We ran r²SCAN on RbCaSbI6 [P312] and found that its volume is 48.7 Å³/atom.
We ran PET-OMAD-S (machine-learned potential) on Ta3Ga [Pm-3n] and found that its bulk modulus is 177 GPa.
When intermetallic Ir2MgGa [Fm-3m] is calculated with LDA, the density of states within about 0.2 eV of the Fermi level is 0.288 states/eV per atom and the mean Fermi velocity is 8.861 10⁵ m/s.
When lanthanum bismuth oxide (La6BiO12) [R-3] is calculated with MACE-MPA-0 (machine-learned potential), the shear modulus (Hill average) is 42.56 GPa, the Young's modulus (Hill average) is 113.4 GPa, the elastic constant C11 is 168.8 GPa, the elastic constant C12 is 92.09 GPa, the elastic constant C13 is 76.51 GPa and the elastic constant C33 is 186.5 GPa.